DFT results

wurtzite ZnO(0001) with a bridging hydroxyl coverage of 5.6 OH/nm², reaction OH* + phenol → OPh* + H2O (surface group's replacement), slab model with a 1.08 nm² lateral cell | r²SCAN+rVV10 (remark: the polar slab has an unscreened field; the product isn't quite the equation's) | length of the newly formed Zn-O bond in the product: 1.95 Å